Computed values

* TaNiCu4 in F-43m: r2SCAN meta-GGA density of states within about 0.2 eV of the Fermi energy 0.611 states/eV per atom
* Hf2Ir in P4/mmm: MS0 formation energy -0.6 eV/atom
* MgTi5 in P-6m2, at 10 GPa: HSE03 volume 17 Å³/atom
* CsRbHfCl6 in F-43m: r2SCAN meta-GGA ρ 3.653 g/cm3, average nearest-neighbour interatomic distance 2.724 Å, length of lattice vector a 10.35 Å, average bond length from Rb to its 12 closest atoms 3.661 Å, average bond length from Cs to its 12 closest atoms 3.661 Å
* In3Ga2Al2P7 in R3m: PET-OMat-S+D3(BJ) (machine-learned potential) formation energy -0.3 eV/atom
* CaCd2Zn2Te5 in R3m: HSE06 hybrid DFT volume 34 Å³/atom
* Ba2CaAl in P4mm: DFT (PBEsol) density of states within about 0.2 eV of the Fermi energy 1.222 states/eV per atom, mean magnitude of the group velocity on the Fermi surface 2.753 10⁵ m/s, modulus of rigidity (Hill average) 10.26 GPa, Young's modulus (Voigt–Reuss–Hill average) 25.24 GPa, elastic stiffness c11 31.30 GPa, elastic stiffness c12 7.42 GPa
* RbClF in I4/mmm, at the lattice parameters of CsClF: r2SCAN meta-GGA average nearest-neighbour interatomic distance 2.442 Å, average nearest-neighbor distance at the 5-coordinate Rb site 2.971 Å
* SrMgZn2Ga2 in P-3m1: DFT (PBEsol) elastic stiffness c33 77.18 GPa, elastic stiffness c44 23.75 GPa, direction-averaged Drude plasma frequency 5.048 eV, free-carrier plasma energy in the ab plane 5.179 eV, intraband plasma energy for polarisation parallel to the c axis 4.773 eV, ρ × λ (directional average) 15.04 10⁻¹⁶ Ω m²
* MnNi5 in P-6m2: HSE06 hybrid DFT net spin moment 1.4 μB per atom
* Y2PdTe in R3m: r2SCAN meta-GGA phonon-limited basal-plane resistivity at 300 K 57.87 μΩ cm, c-axis electron-phonon resistivity at 300 K 99.22 μΩ cm, electron-phonon mass enhancement parameter λ 0.304, electronic MFP λe (T = 300 K) 7.015 nm
* Pd3Cu in Pmm2: DFT (PBEsol) ρ 11.43 g/cm3, average nearest-neighbour interatomic distance 2.671 Å, length of lattice vector a 2.697 Å, lattice constant b 4.443 Å, c 4.643 Å, average nearest-neighbor distance at the 12-coordinate Cu site 2.697 Å
* MoPd5 in P-62m: PET-OMAD-S (machine-learned potential) lowest zone-center optical phonon frequency (negative if imaginary) 113.0 cm-1
* orthorhombic nickel germanide: DFT (PBEsol) electron-phonon mass enhancement parameter λ 0.210, electronic MFP λe (T = 300 K) 13.35 nm
* YFI2 in P63/mmc: vdW-DF lowest zone-center optical phonon frequency (negative if imaginary) 15.71 cm-1
* RbCuSe in P-6m2: r2SCAN meta-GGA formation energy -0.8 eV/atom